Calculated properties

| Formula | Space group | System | Functional | Remark | Result |
|---|---|---|---|---|---|
| Al2Sc | Fd-3m | free-standing 2.4 nm thick (111) film, 21 atomic layers, both faces Al-terminated and cut 1.64 Å above the next Sc layer | r²SCAN | - | separation of atomic planes 1 and 2 from the top after relaxation 1.461 Å; separation of atomic planes 2 and 3 from the top after relaxation 0.678 Å; separation of atomic planes 3 and 4 from the top after relaxation 0.605 Å |
| MoSi2 | I4/mmm | free-standing 1.19 nm thick (101) film, 12 atomic layers, both faces Si-terminated and cut 0.99 Å above the next Mo layer, with 7.4 N atoms/nm² adsorbed in an ordered layer on the top face | r²SCAN | partly reconstructed from the ideal cut | separation of atomic planes 1 and 2 from the top after relaxation 1.260 Å; separation of atomic planes 2 and 3 from the top after relaxation 1.125 Å; separation of atomic planes 3 and 4 from the top after relaxation 0.736 Å |
| NbAs (niobium arsenide) | I4₁md | self-supporting film (orientation (112), thickness 1.13 nm), asymmetric slab of 10 atomic layers, ordered O adlayer (3.2 atoms/nm²) on the Nb-terminated top surface | r²SCAN | magnetic here, unlike the bulk, perhaps spuriously | separation of atomic planes 1 and 2 from the top after relaxation 0.247 Å; separation of atomic planes 2 and 3 from the top after relaxation 1.965 Å; separation of atomic planes 3 and 4 from the top after relaxation 0.394 Å |
| RhSi (rhodium silicide) | Pnma | self-supporting film (orientation (010), thickness 0.46 nm), number of atomic layers N = 3 | r²SCAN | magnetic here, unlike the bulk, perhaps spuriously | separation of atomic planes 1 and 2 from the top after relaxation 1.446 Å; separation of atomic planes 2 and 3 from the top after relaxation 1.446 Å |